Calculated properties

compound, system, functional, remark, result
solid Zr(C9H15N2Si)4 (C9H15N2Si has SMILES Cc1cc[n-]c(=N[Si](C)(C)C)c1), "molecular crystal, space group P-1, 4 formula units per primitive cell", r2SCAN-D4//rev-vdW-DF2, the same calculation in rev-vdW-DF2 missed its lab check on differences between like compounds, static sublimation energy (no vibrations) 161.8 kJ/mol; sublimation enthalpy at 298 K (estimated as the static energy minus 2RT) 156.9 kJ/mol; D4 dispersion part of the static sublimation energy 128.8 kJ/mol
solid Re(C6H5O)(CO)3 (C6H5O has SMILES [O-]C=C1C=CC=C1), "molecular crystal, space group P21/c, 4 formula units per primitive cell", rev-vdW-DF2, this method missed its lab check on differences between like compounds; this functional's sublimation energies depend on the pseudopotentials, static sublimation energy (no vibrations) 107.4 kJ/mol; sublimation enthalpy at 298 K 101.4 kJ/mol; energy to separate the crystal into unrelaxed molecules 109.2 kJ/mol; energy change of a free molecule on relaxing from its shape in the crystal -1.9 kJ/mol
sublimation Cd2(C12H28NP2Se2)2(Me)2(s) → Cd2(C12H28NP2Se2)2(Me)2(g) (C12H28NP2Se2 has SMILES CC(C)P(=[Se])(N=P([Se-])(C(C)C)C(C)C)C(C)C), "molecular crystal, space group P-1, 1 formula unit per primitive cell", r2SCAN+rVV10//rev-vdW-DF2, the same calculation in rev-vdW-DF2 missed its lab check on differences between like compounds, static sublimation energy (no vibrations) 247.3 kJ/mol; sublimation enthalpy at 298 K 244.3 kJ/mol
solid Ga(C13H25N2)(Me)2 (C13H25N2 has SMILES CC(=CC(C)=NC(C)(C)C)[N-]C(C)(C)C), "molecular crystal, space group Fdd2, 2 formula units per primitive cell, hypothetical packing copied from the Al analogue", r2SCAN-D4//rev-vdW-DF2, the same calculation in rev-vdW-DF2 missed its lab check on differences between like compounds, static sublimation energy (no vibrations) 103.3 kJ/mol; sublimation enthalpy at 298 K (estimated as the static energy minus 2RT) 98.4 kJ/mol; D4 dispersion part of the static sublimation energy 70.0 kJ/mol